DFT results

Task: estimate the r2SCAN+rVV10 result for Ba5Ga2As6 (space group Pbam).
Answer: calculated band gap E_g 0.00 eV